DFT results

ωB97M-V//ωB97X-D3(BJ) gives gaseous RhCp(PH3)⁺ (cation of: (cyclopentadienyl)(phosphine)rhodium) a lowest-energy spin multiplicity of 2.